DFT results

According to HSE, CsRbGeBr4 (space group I4mm) (-1% biaxial strain in the (110) plane) has a calculated smallest valence-to-conduction band gap at the same k-point of 1.669 eV.